Simulation summary

We ran LDA on Re replacing Co (Re_Co) (12-fold site) in hexagonal Co2Al5 [P6_3/mmc, no. 194] (1-in-8 replacement) and found that its electronic DOS in a window of about ±0.4 eV centered on the Fermi energy is 0.387 states/eV per atom. When a neutral H interstitial defect (H_i) in tetragonal Li2SnF6 [P4_2/mnm, no. 136] (36-atom simulation cell) is calculated with r2SCAN, the largest host-atom relaxation distance is 0.722 Å. When the (11-20) surface of VMo2C2 [R-3m] (5.9 Å film) is calculated with PBEsol, the WF is 4.16 eV. When the (111) surface of AuCu3-type YbIn3 (thickness t = 10.5 Å) is calculated with HISS, the WF is 3.91 eV. When neutral Cr on the In site (Cr_In) in a sheet of InCrS3 (20-atom simulation cell) is calculated with r2SCAN, the z_max − z_min of the atomic positions is 5.953 Å, the mean radial displacement of the defect's first coordination shell (positive outward) is -0.374 Å and the largest host-atom relaxation distance is 0.622 Å. When monoclinic KRbNbBr2I4 [C2, no. 5] is calculated with PBEsol, the heat of formation is -1.21 eV/atom. When a neutral N vacancy (V_N) (site 8 of 8) in monoclinic ZnN6 [C2, no. 5] (42-atom simulation cell) is calculated with HSE06, the mean radial displacement of the defect's first coordination shell (positive outward) is -0.432 Å and the largest host-atom relaxation distance is 1.203 Å. When NiAlSn [F-43m] is calculated with r2SCAN, the electronic DOS in a window of about ±0.4 eV centered on the Fermi energy is 0.315 states/eV per atom.